Calculated properties

Compound & Symmetry & System & Functional & Remark & Result \\
\hline
wurtz-stannite Ag$_2$CdSiS$_4$ & - & Ag-site vanadium, substitution level 1/8 & OFR2 & - & net magnetic moment of the simulation cell (spin only) 3.926 Bohr magnetons; maximum spin magnetic moment on a single atom 2.747 Bohr magnetons \\
Rb2CaZnF6 & Fm-3m & O substituting for F, 1 in 24 & r2SCAN meta-GGA & - & net magnetic moment of the simulation cell (spin only) 1 Bohr magnetons; maximum spin magnetic moment on a single atom 0.838 Bohr magnetons \\
Rb$_2$MnI$_6$ & Fm$\bar{3}$m & point defect $\mathrm{Rb_{i}}^{×}$, supercell of 36 atoms & MS1 & - & net magnetic moment of the simulation cell (spin only) 13 Bohr magnetons; maximum spin magnetic moment on a single atom 3.682 Bohr magnetons \\
BaCaZnSe3 & Cmcm & neutral Ca vacancy, 36-atom cell & DFT-LDA & doubtful: the moment doesn't fit the electron count, so bands are partly filled on this k-mesh & net magnetic moment of the simulation cell (spin only) 1 Bohr magnetons; maximum spin magnetic moment on a single atom 0.167 Bohr magnetons \\
UO$_2$F$_2$ (uranyl difluoride) & - & point defect $\mathrm{S_{F}}$ in a sheet, substitution level 1/14 & BEEF-vdW & - & net magnetic moment of the simulation cell (spin only) 1 Bohr magnetons; maximum spin magnetic moment on a single atom 0.505 Bohr magnetons \\
Ga6P3As2Sb & Pm & neutral Ga vacancy (site 1 of 6), 24-atom cell & r2SCAN meta-GGA & doubtful & net magnetic moment of the simulation cell (spin only) 0.945 Bohr magnetons \\
cubic BAs & F-43m & Cr substituting for B, 1 in 27 & r2SCAN meta-GGA & - & net magnetic moment of the simulation cell (spin only) 3 Bohr magnetons; maximum spin magnetic moment on a single atom 2.821 Bohr magnetons \\
K$_3$VO$_8$ & I$\bar{4}$2m & point defect $\mathrm{Ti_{V}}$, substitution level 1/4 & N12 & - & net magnetic moment of the simulation cell (spin only) 1 Bohr magnetons; maximum spin magnetic moment on a single atom 0.127 Bohr magnetons \\
InCl3 & - & Ti substituting for In in a sheet, 1 in 8 & r2SCAN meta-GGA & - & net magnetic moment of the simulation cell (spin only) 1 Bohr magnetons; maximum spin magnetic moment on a single atom 0.874 Bohr magnetons \\
TlGeVCl$_6$ & P312 & point defect $\mathrm{v_{Cl}}^{×}$, supercell of 27 atoms & r2SCAN meta-GGA & - & net magnetic moment of the simulation cell (spin only) 7 Bohr magnetons; maximum spin magnetic moment on a single atom 2.245 Bohr magnetons \\
ordered PbS$_{0.75}$Se$_{0.25}$ & P$\bar{1}$ & point defect $\mathrm{As_{Se}}$, substitution level 1/4 & HSE12s & doubtful & net magnetic moment of the simulation cell (spin only) 0.000 Bohr magnetons; maximum spin magnetic moment on a single atom 0.000 Bohr magnetons \\
antiferrodistortive strontium titanium oxide & - & point defect $\mathrm{As_{Ti}}$, substitution level 1/8 & HSE06 hybrid DFT & doubtful & net magnetic moment of the simulation cell (spin only) 0.000 Bohr magnetons; maximum spin magnetic moment on a single atom 0.004 Bohr magnetons \\
CsLaSTe & R3m & point defect $\mathrm{V_{Cs}}^{×}$, supercell of 28 atoms & HSE06 hybrid DFT & doubtful & net magnetic moment of the simulation cell (spin only) 0.000 Bohr magnetons; maximum spin magnetic moment on a single atom 0.000 Bohr magnetons \\
defect stannite zinc selenogallate & - & point defect $\mathrm{V_{Ga}}^{×}$, supercell of 35 atoms & r2SCAN meta-GGA & doubtful: the moment doesn't fit the electron count, so bands are partly filled on this k-mesh & net magnetic moment of the simulation cell (spin only) 2.859 Bohr magnetons; maximum spin magnetic moment on a single atom 0.356 Bohr magnetons \\
TiMn$_2$S$_6$ & P$\bar{3}$m1 & point defect $\mathrm{V_{S}}^{×}$ (site 2 of 3), supercell of 36 atoms & DFT-LDA & doubtful: the moment doesn't fit the electron count, so bands are partly filled on this k-mesh & net magnetic moment of the simulation cell (spin only) 25.25 Bohr magnetons; maximum spin magnetic moment on a single atom 3.621 Bohr magnetons \\
hexagonal zinc telluride & P6$_3$mc & point defect $\mathrm{Fe_{Zn}}$, with 5.56% iron & BLYP & - & net magnetic moment of the simulation cell (spin only) 4 Bohr magnetons; maximum spin magnetic moment on a single atom 3.383 Bohr magnetons \\
ZnN$_6$ & C2 & point defect $\mathrm{As_{Zn}}$, substitution level 1/4 & r2SCAN meta-GGA & - & net magnetic moment of the simulation cell (spin only) 1 Bohr magnetons; maximum spin magnetic moment on a single atom 0.253 Bohr magnetons \\
β-vanadia & - & point defect $\mathrm{Br_{O}}$ (site 5 of 5), substitution level 1/20 & TASK & - & net magnetic moment of the simulation cell (spin only) 1 Bohr magnetons; maximum spin magnetic moment on a single atom 0.375 Bohr magnetons \\
NaH & Fm-3m & neutral Na vacancy, 54-atom cell & AM05 & - & net magnetic moment of the simulation cell (spin only) 1 Bohr magnetons; maximum spin magnetic moment on a single atom 0.070 Bohr magnetons \\
Ba$_4$SbSe$_2$Br & I4/mmm & point defect $\mathrm{V_{Ba}}^{×}$ (next to 2 Br, 2 Sb and 2 Se), supercell of 32 atoms & DFT (PBEsol) & doubtful: the moment doesn't fit the electron count, so bands are partly filled on this k-mesh & net magnetic moment of the simulation cell (spin only) 0.713 Bohr magnetons; maximum spin magnetic moment on a single atom 0.164 Bohr magnetons \\
TaP (tantalum monophosphide) & I4$_1$md & point defect $\mathrm{Mn_{Ta}}$, with 5.56% manganese & optB88-vdW & - & net magnetic moment of the simulation cell (spin only) 1.941 Bohr magnetons; maximum spin magnetic moment on a single atom 2.332 Bohr magnetons \\
ScAl$_2$N$_3$ & P$\bar{6}$m2 & point defect $\mathrm{Co_{Al}}$ (site 1 of 3), substitution level 1/12 & r2SCAN meta-GGA & - & net magnetic moment of the simulation cell (spin only) 2 Bohr magnetons; maximum spin magnetic moment on a single atom 1.666 Bohr magnetons \\
beta-magnesium molybdate & - & point defect $\mathrm{P_{Mg}}$ (site 1 of 2), with 25% phosphorus & r2SCAN meta-GGA & - & net magnetic moment of the simulation cell (spin only) 1 Bohr magnetons \\
AuInTe$_2$ & - & point defect $\mathrm{V_{Au}}^{×}$ in a sheet, supercell of 32 atoms & DFT (PBEsol) & - & net magnetic moment of the simulation cell (spin only) 1 Bohr magnetons; maximum spin magnetic moment on a single atom 0.271 Bohr magnetons \\
rhombohedral bismuth(III) telluride & R$\bar{3}$m & point defect $\mathrm{Ta_{Bi}}$, substitution level 1/14 & vdW-DF2 & doubtful: the moment doesn't fit the electron count, so bands are partly filled on this k-mesh & net magnetic moment of the simulation cell (spin only) 1.816 Bohr magnetons; maximum spin magnetic moment on a single atom 0.862 Bohr magnetons \\
LiAlMo$_2$O$_8$ (lithium aluminum molybdate) & P$\bar{1}$ & point defect $\mathrm{Ta_{Mo}}$ (site 1 of 2), substitution level 1/8 & PBEsol+U & - & net magnetic moment of the simulation cell (spin only) 1 Bohr magnetons; maximum spin magnetic moment on a single atom 0.660 Bohr magnetons \\
CoCl3 & - & neutral Cl-on-Co antisite in a sheet, 32-atom cell & r2SCAN meta-GGA & - & net magnetic moment of the simulation cell (spin only) 2 Bohr magnetons; maximum spin magnetic moment on a single atom 0.444 Bohr magnetons \\
ordered InP$_{0.75}$As$_{0.25}$ & P3m1 & point defect $\mathrm{Sn_{In}}$ (site 4 of 8), substitution level 1/24 & r2SCAN0 & doubtful: the k-mesh, or the interpolation on it, may be too coarse & net magnetic moment of the simulation cell (spin only) 0.000 Bohr magnetons; maximum spin magnetic moment on a single atom 0.000 Bohr magnetons \\
AlBN$_2$ & P$\bar{4}$m2 & point defect $\mathrm{V_{N}}^{×}$ (next to 2 Al and 2 B), supercell of 32 atoms & LMBJ & doubtful & net magnetic moment of the simulation cell (spin only) 0.500 Bohr magnetons; maximum spin magnetic moment on a single atom 0.121 Bohr magnetons \\
Cu2MnGaSe4 & I-42m & Si substituting for Ga, 1 in 4 & HSE03 & - & net magnetic moment of the simulation cell (spin only) 17 Bohr magnetons; maximum spin magnetic moment on a single atom 4.346 Bohr magnetons \\
AlB$_3$N$_4$ & P$\bar{4}$3m & point defect $\mathrm{V_{N}}^{×}$, supercell of 64 atoms & r2SCAN+rVV10 & - & net magnetic moment of the simulation cell (spin only) 1 Bohr magnetons; maximum spin magnetic moment on a single atom 0.140 Bohr magnetons \\
BaCuP2O7 & P-1 & neutral O vacancy (site 2 of 7), 44-atom cell & r2SCAN meta-GGA & - & net magnetic moment of the simulation cell (spin only) 4 Bohr magnetons; maximum spin magnetic moment on a single atom 0.734 Bohr magnetons \\